DFT results

According to r2SCAN, the (10-14) surface of Sc2SbTe (R-3m) has a NH3 adsorption energy ΔE_ads in the molecular state from r2SCAN of -1.08 eV.